crystal	case	theory	remark	electronic energy of the first transition state relative to the separated reactants (Ge-O forms and Ge-H breaks) [kJ/mol]
Ge–H cleavage of GeH(GeH3)2-H by OH⁻ (germanium cluster model, aqueous)	direct reaction in 1 M etchant without forming an adduct, 6 extra explicit solvent waters	ωB97M-V/SMD//B3LYP-D4	this method missed its lab check; no saddle was found, so a constrained structure stands in for it	70.3